{"compound": "Co₂ScO₆", "space_group": "P3̄1m", "method": "LDA", "total magnetic moment per atom [Bohr magnetons per atom]": 0.33}
{"compound": "AmBi", "space_group": "R-3m", "method": "SCAN+rVV10", "total magnetic moment per atom [Bohr magnetons per atom]": 0.00}